Computed values

Calculations on Cu3AsSe4 in I-42m with DFT-HSE06 (remark: doubtful) yield a calculated bandgap of 0.4 eV. In the lab, it shows a band gap of 0.88 eV (298 K).
Calculations on ordered Mg0.5Cd0.25Zn0.25Se in P-42m (keeping the Mg2CdZnS4 lattice) with DFT-HSE06 yield a calculated bandgap of 3.2 eV.